First-principles data

Compound, System, Functional, Remark, "Core-level Co 2p3/2 binding-energy shift (relative to Co bonded to 7 C in gaseous CoCp(CO)2, after adding the adsorbate-free surface's work function) [eV]"
bare Co(0001), "Co atom (bonded to 2 C, and to 4 Co of the surface) of intact adsorbed CoCp2, coverage 1.19 per nm²", PBEsol ΔSCF on r2SCAN+rVV10 geometries, "not checked against measurements; partly dissociated, with a bond stretched by over 18%; at best metastable, as a reacted form is lower; about the mean of a spin-split line; less sure for a transition metal in a compound", -3.62